Formula & Space group & Theory & Enthalpy of formation [eV atom⁻¹] \\
\hline
monoclinic Ge₂N₈SiSn₃ & Pm & MACE-MPA-0+D3(BJ) (machine-learned potential) & -0.15 \\